When Ni2Ge3O8 [No. 12] is calculated with r²SCAN+U (remark: without LO-TO splitting), the highest Γ-point phonon frequency is 768 cm-1.
When the (100) surface of CaSb2O4 [C2/m] is calculated with r2SCAN, the γ_surf is 0.0 J/m².